| Compound | Space group | Case | Theory | Remark | Result |
|---|---|---|---|---|---|
| H_i in amorphous InGaZnO₄ | - | charge -1, with H bonded to Zn at 1.75 Å, In at 1.85 Å, and 2.37 Å from the nearest O | DFT-r2SCAN | a learned potential made the glass; this method's wavenumbers just missed their lab check | highest harmonic vibrational frequency of H 1514 1/cm; net charge on H by Bader partitioning -0.45 e |
| W(110) with In in a quarter of its top layer | - | - | RPBE | the added element's arrangement is assumed | electron work function 4.39 eV |
| monoclinic Ga₂O₃ | - | Ga-site Ti neighboring the O self-interstitial, charge +1, at a 6-fold site of Ga and a 3-fold site of O, C1 symmetry, local vibrational mode: the only one, mainly a stretch of O-O | DFT-r2SCAN | its lab check passed, but had no case like this | harmonic vibrational frequency 863 1/cm; harmonic wavenumber after ¹⁶O → ¹⁸O isotopic substitution of the defect's oxygen 845 1/cm; harmonic wavenumber after ¹⁶O → ¹⁸O isotope substitution at an O site 1.49 Å from the defect O atom 838 1/cm |
| a 2-atom Pd cluster on bare GaN(10-10) | - | lowest flat-lying form | r2SCAN+rVV10 | - | shortest Pd-Pd distance in the cluster 2.79 Å; shortest interatomic distance to N in the surface 2.11 Å; net atomic charge summed over the cluster, Bader method -0.03 e; Hirshfeld-partitioned net spin moment on the supported cluster 0.0 Bohr magnetons; adhesion energy relative to the free cluster frozen in its supported geometry (positive = bound) 5.06 eV |
| zircon-type O₄SiZr | - | O-site F, charge +1, atom: Si with 3 O at 1.59 Å and 1 F at 1.68 Å, 1.7 Å from the defect | PBEsol ΔSCF on r2SCAN geometries | such values missed their lab check; the frozen core may make Si's shifts 10 to 20% too large | Si 2p core-level shift relative to the perfect crystal 1.18 eV |
| α-Al₂O₃ | No. 167 | interstitial Mo | r2SCAN with HSE06 band edges | a lower state may be missing; less sure for a partly filled d or f shell; the host's gap may be too narrow | donor level (+/0) above Ev 6.07 eV; donor level (+/0) below Ec 2.04 eV |
| C–H activation step 1,3-CHD(ad) → c-CH₂CHCHCHCHCH(ad) + H(ad) on ruthenium (101̄1) | - | chd: 1,3-cyclohexadiene | rev-vdW-DF2 | this method missed its lab check; the top lies below the separated reactants or products | activation energy (Ea) relative to the adsorbed reactant state -0.03 eV; apparent activation energy relative to the gas-phase reactant -2.76 eV |
| the aqueous cleavage of the Si-O bond of SiF-O at a corner of the cage Si4O6, whose other corners bear H (a cluster model of SiO2) by HF | - | 3 further explicit waters, etchant at 1 mol/L, associative path | ωB97M-V/SMD//B3LYP-D4 | this method missed its lab check; the change with temperature is unreliable | Gibbs free energy barrier at 80 °C (largest rise from the reactants or any preceding minimum) 47.0 kJ mol⁻¹; log10 of the per-bond transition state theory rate in s⁻¹ at 80 °C in 1 M etchant 5.9 |
| OH-terminated amorphous SiO₂ (4.1 OH nm⁻²) | - | reaction WF6 → WF5* + F* (opening one of the surface's Si-O bonds), 1.45 nm² cell | rev-vdW-DF2//r2SCAN+rVV10 | not checked against measurements; one patch of a glass that a learned potential made; the slab has a lower form | E(adsorbed products) − E(separated reactants) -0.84 eV |
| OH-terminated amorphous HfO₂ (6.7 OH nm⁻²) | - | reaction O-H* + Hf(MeCp)2Me(OMe) → O-Hf(MeCp)2Me* + MeOH (Hf(MeCp)2Me(OMe) = methoxo(methyl)bis(methylcyclopentadienyl)hafnium) at a full inhibitor layer of butylphosphonic acid (bound by BuPO3H2 + OH* → PC4H10O3* + H2O; 3.3 per nm²), less one molecule per cell,, 1.19 nm² cell | HSE06-D3(BJ)//r2SCAN+rVV10 | not checked against measurements; a product has no bond to the surface, and might desorb; one patch of a glass that a learned potential made | E(adsorbed products) − E(separated reactants) -0.51 eV; ΔE, separated reactants → separated products -0.07 eV |
| interstitial B at the coincidence interface of C54 TiSi2(001) with bcc Ta(110) | - | one solute atom per 1.18 nm², matched at 6:15 surface cells, rotated by 10.7°, Ta strained by 1.6% and 0.2%, with a the shortest axis and c the longest | DFT-PBEsol | the same calculation in r2SCAN missed its lab check; an idealized interface, with no sites tried inside the Ta; the conductor would break within itself first | change in ideal work of separation per segregant atom, Rice-Wang thermodynamic model, segregant on the TiSi₂ fracture surface (negative if embrittling) 0.52 eV |
| gaseous GaMe2(OPh) | - | name: dimethyl(phenoxo)gallium | ωB97M-V//ωB97X-D3(BJ) | - | root-mean-square radius of the excess electron's orbital at the optimized anion geometry 2.1 Å |
| Cl-substituted bixbyite In₂O₃(111) (initially bare, 3.4 O nm⁻² replaced, 2 Cl for each) | - | reaction O(surface) + Cl2(g) → 2 Cl(surface) + 1/2 O2(g), 1.78 nm² cell | rev-vdW-DF2//r2SCAN+rVV10 | not checked against measurements; a rebuilt layer, which a real surface needn't reach | mean energy of reaction for building up this coverage from zero -1.35 eV |
| single gas-phase pair of neutral Sr and Sn atoms | - | lowest electronic state found, relative to the separate atoms | scalar-relativistic MP2 | not checked against measurements | pair potential V(r) at r = 1.5 Å 35.22 eV; pair potential V(r) at r = 1.6 Å 24.60 eV; pair potential V(r) at r = 1.8 Å 12.12 eV; pair potential V(r) at r = 2 Å 6.089 eV; pair potential V(r) at r = 2.2 Å 3.134 eV; pair potential V(r) at r = 2.4 Å 1.199 eV |
| a-In–Ga–Zn–O with cation ratio In:Ga:Zn = 5:1:6 | - | O atom (neighbours Zn at 1.94 Å (which has 5 O), In at 2.04 Å (6 O), In at 2.18 Å (4 O); 3.98 Å from the defect) at an O vacancy (charge 0; the missing O was bonded to 2 In, 1 Ga and 1 Zn; nearest metals Ga at 1.6 Å, In at 1.8 Å, Zn at 2.3 Å, In at 2.7 Å and In at 3.5 Å) | DFT-r2SCAN | not checked against measurements; a learned potential made the glass; with the core hole its sign may differ | initial-state contribution to the O 1s binding energy shift from the average over O atoms in the defect-free film -0.29 eV; initial-state O 1s core-level shift (CLS) from the same atom's binding energy in the pristine structure -0.32 eV |
| dissociation of gaseous P(NH₂)₂⁻ into P(NH₂)⁻ and NH₂ | - | - | ωB97M-V//ωB97X-D3(BJ) | not checked against measurements | E_diss at 0 K 3.11 eV |
| gaseous SiH2(py) | - | name: dihydrido(pyridine)silicon | binary-encounter-Bethe (BEB) theory on Hartree-Fock orbitals with an ωB97M-V threshold | not checked against measurements | Maxwell-averaged electron ionisation rate coefficient ⟨σv⟩ at Te = 2 eV 1.7e-15 m³/s; Maxwell-averaged electron ionisation rate coefficient ⟨σv⟩ at Te = 3 eV 8.1e-15 m³/s; Maxwell-averaged electron ionisation rate coefficient ⟨σv⟩ at Te = 5 eV 3.5e-14 m³/s; Maxwell-averaged electron ionisation rate coefficient ⟨σv⟩ at Te = 10 eV 1.4e-13 m³/s |
| HfO₂:Zr in the polar orthorhombic phase at 25% cation substitution, the dopants filling adjacent (100) cation planes in turn | - | stress-free, Hf24Zr8O64 cell, uniform polarization reversal with oxygen crossing the cation planes, through Pbcm | DFT-r2SCAN | not checked against measurements | energy barrier to polarisation reversal, ΔEb 171.6 meV per formula unit; energy difference between the reversed and initial states at fixed dopant positions 0.0 meV per formula unit; switched charge density along c divided by two (Ps) 68.8 μC/cm² |
| O-decorated Σ5 (310)[001] symmetric tilt GB in face-centred cubic Rh | - | 1.09 solute atoms per nm² | RPBE | the same calculation in r2SCAN missed its lab check | segregation energy at the most stable site, relative to the most stable site in bulk Rh (negative = bound) -1.27 eV |
| bare Mo(110) | - | reaction Mo(CO)6 → Mo(CO)5* + CO* at a full inhibitor layer of (dimethylamino)trimethylsilane (bound by SiMe3(NMe2) → SiC5H14N* + ½ H2; 2.0 per nm²), 1.54 nm² cell, gas at 10 Pa | transition-state theory on r2SCAN+rVV10 | not checked against measurements; from a constrained structure, not a true saddle; its electronic state is in doubt; the inhibitors move aside, over an unknown barrier; the rate leaves out the wait in a deeper state, so may be far too fast; the top may be a constrained point on the way into the layer; with estimated vibrations | log10 of the net rate per site in s⁻¹ at 150 °C, for this reaction in the absence of competing ones -4.9; log10 of the net rate per site in s⁻¹ at 250 °C, for this reaction in the absence of competing ones -4.3; log10 of the net rate per site in s⁻¹ at 350 °C, for this reaction in the absence of competing ones -3.9 |
| t-phase ZrO₂ (P42/nmc) with 6.25% Pr (cation-site basis) and 1.56% compensating O vacancies (O-site basis) | - | stress-free, one quasi-random Zr30Pr2O63 cell | r2SCAN+rVV10 | - | mean BEC of Pr 4.20 e; mean BEC of Zr 5.42 e; mean BEC of O -2.71 e |
| 4H-CSi | No. 186 | Si-site Fe, 4H polytype, charge 0, spin 2, on the hexagonal site of Si, about Cs symmetry, nucleus: C with 3 Si at 1.86 Å and 1 Fe at 1.98 Å, 1.98 Å from the atom with the most spin | DFT-HSE06 | - | isotropic ¹³C hyperfine coupling constant 7.84 MHz; axial component b of the carbon-13 hyperfine tensor (A∥ = a + 2b) 3.81 MHz; N↑ − N↓ in the atom's Voronoi cell 0.150 electrons; s contribution to the site's PAW-sphere spin magnetisation 0.006 electrons; local p-channel spin population (PAW-sphere projection) 0.063 electrons |
| reaction CH₃NH(a) → CH₃N(a) + H(a) on PtSi(011), Si termination, b < a < c axis convention | - | - | rev-vdW-DF2 | this method missed its lab check | activation energy (Ea) relative to the adsorbed reactant state 1.79 eV |
| HfN | No. 225 | C randomly substituted for N, 5.8 per 100 lattice sites, or 12% of the N sites | DFT-PBEsol | - | electronic density of states at the Fermi energy, N(EF) 0.31 states/(eV atom) |